At the LDA level, BaYPdNiO$_5$ [#99] shows a density of states within about 0.2 eV of the Fermi level of 0.288 states/eV per atom.
According to PBEsol, ZnNi$_5$ [#65] (constrained to the MgNi$_5$ lattice) has a density of states within about 0.2 eV of the Fermi level of 1.324 states/eV per atom, a spin polarisation near the Fermi level of -61.80 %, a largest spin moment on one atom of 0.438 μB, a magnetocrystalline anisotropy (positive for an easy axis) of -0.012 meV/atom, a magnetocrystalline anisotropy per volume (positive for an easy axis) of -0.179 MJ/m³ and an orbital moment of the most magnetic element of 0.033 μB.
According to r²SCAN+SOC, MoN [P63/mmc] (-1.5% biaxial strain in the (11-20) plane) has a density of states within about 0.2 eV of the Fermi level of 0.352 states/eV per atom.
According to BEEF-vdW, La$_3$InO [#221] (constrained to the Gd$_3$InO lattice) has a density of states within about 0.2 eV of the Fermi level of 0.636 states/eV per atom.
At the r2SCAN level, Fe6InGe [P4/mmm] shows a density of states within about 0.2 eV of the Fermi level of 0.467 states/eV per atom, a spin polarisation near the Fermi level of -7.37 % and a largest spin moment on one atom of 2.752 μB.
According to GAM, Mg$_2$In$_3$ [#166] (-3% biaxial strain parallel to (11$\bar{2}$0)) has a density of states within about 0.2 eV of the Fermi level of 0.384 states/eV per atom.
According to r2SCAN, Co$_3$Pd [#59] has a density of states within about 0.2 eV of the Fermi level of 0.543 states/eV per atom, a spin polarisation near the Fermi level of -59.85 %, a shear modulus (Hill average) of 79.33 GPa, a Young's modulus (Hill average) of 210.9 GPa, a largest spin moment on one atom of 2.028 μB and a Poisson's ratio (Hill average) of 0.329.
At the WC level, CaF2-type nickel disilicide (+1.5% biaxial strain parallel to (001)) shows a density of states within about 0.2 eV of the Fermi level of 0.297 states/eV per atom, a mean Fermi velocity of 6.797 10⁵ m/s, an energy relative to the unstrained cell of 2.733 meV/atom and a mean in-plane stress, positive in tension of 2.158 GPa.
At the LDA level, ZrSeTe [P63mc] shows a density of states within about 0.2 eV of the Fermi level of 0.306 states/eV per atom.
According to LDA, NiAgMn3 [Cm] has a density of states within about 0.2 eV of the Fermi level of 0.987 states/eV per atom, a spin polarisation near the Fermi level of -1.00 % and a largest spin moment on one atom of 3.318 μB.
According to HSE06, BaSrMg2Si2 [P4mm] (-3.6% uniaxial strain along [100]) has a density of states within about 0.2 eV of the Fermi level of 0.040 states/eV per atom.
According to HSE06, A15 Cr$_3$Ge has a density of states within about 0.2 eV of the Fermi level of 0.462 states/eV per atom.
At the LDA level, Re$_2$SSe$_3$ [#156] (remark: doubtful: it relaxed to a cell whose proportions differ from the given one's by over 8%) shows a density of states within about 0.2 eV of the Fermi level of 0.677 states/eV per atom.
According to r2SCAN, Co$_2$Al$_2$Ge [#164] has a density of states within about 0.2 eV of the Fermi level of 0.605 states/eV per atom.
According to r²SCAN+D4, Al$_5$N$_3$Sb$_2$ [#139] (remark: doubtful) has a density of states within about 0.2 eV of the Fermi level of 0.332 states/eV per atom.
According to TASK, Hf$_2$VIn [#123] has a density of states within about 0.2 eV of the Fermi level of 0.875 states/eV per atom and a mean Fermi velocity of 3.339 10⁵ m/s.
According to r²SCAN-L, Sn$_2$Hg$_3$Se$_2$Te$_3$ [#12] has a density of states within about 0.2 eV of the Fermi level of 0.315 states/eV per atom.
At the r²SCAN+rVV10 level, Cr$_8$Pt [#139] (constrained to the V$_8$Pt lattice) shows a density of states within about 0.2 eV of the Fermi level of 1.052 states/eV per atom.
At the r2SCAN level, dihafnium silicide (Hf$_2$Si) [#140] (uniaxial [100] strain of +1.5%) shows a density of states within about 0.2 eV of the Fermi level of 0.362 states/eV per atom, an energy relative to the unstrained cell of 2.972 meV/atom and a uniaxial stress, positive in tension of 3.460 GPa.
According to TM, HfV2NiSi2 [R-3m] has a density of states within about 0.2 eV of the Fermi level of 0.968 states/eV per atom.
According to HSE12s+SOC, Ti$_3$Pd$_5$ [#123] (at 15 GPa) has a density of states within about 0.2 eV of the Fermi level of 0.469 states/eV per atom.
According to BEEF-vdW, V$_2$CoMg [#216] has a density of states within about 0.2 eV of the Fermi level of 0.476 states/eV per atom, a mean Fermi velocity of 1.610 10⁵ m/s, a spin polarisation near the Fermi level of -48.74 %, a shear modulus (Hill average) of 50.59 GPa, a Young's modulus (Hill average) of 134.0 GPa and an elastic constant C11 of 199.6 GPa.
At the r2SCAN level, ScRhPtSn [#119] shows a density of states within about 0.2 eV of the Fermi level of 0.352 states/eV per atom and a mean Fermi velocity of 3.296 10⁵ m/s.
At the PBEsol level, Hf$_3$PdCoNiAl$_3$ [#174] shows a density of states within about 0.2 eV of the Fermi level of 0.423 states/eV per atom.
According to r2SCAN, AgCu$_2$Al$_4$ [#166] has a density of states within about 0.2 eV of the Fermi level of 0.266 states/eV per atom.
At the PBEsol+SOC level, Ti5Co4Al [P4/mmm] (remark: doubtful) shows a density of states within about 0.2 eV of the Fermi level of 1.013 states/eV per atom.
According to LDA, MnP-type molybdenum monoarsenide (ε$_{biax}$ = +2% in the (001) plane, all other strains zero) has a density of states within about 0.2 eV of the Fermi level of 0.652 states/eV per atom.
According to LDA, Mg$_3$Y$_4$Co$_2$ [#10] (uniaxial [100] strain of +0.75%) has a density of states within about 0.2 eV of the Fermi level of 0.866 states/eV per atom.
At the vdW-DF-C09 level, Hf$_3$Sn [#221] shows a density of states within about 0.2 eV of the Fermi level of 0.995 states/eV per atom and a mean Fermi velocity of 3.180 10⁵ m/s.
According to LDA, ZrGe [Pnma] (-2.25% biaxial strain in the (001) plane) has a density of states within about 0.2 eV of the Fermi level of 0.237 states/eV per atom.
According to LDA, NiPd$_2$Sn$_4$ [#8] (-3% biaxial strain parallel to (010)) has a density of states within about 0.2 eV of the Fermi level of 0.399 states/eV per atom.
According to HSE06, LuFeSi [#129] has a density of states within about 0.2 eV of the Fermi level of 0.484 states/eV per atom.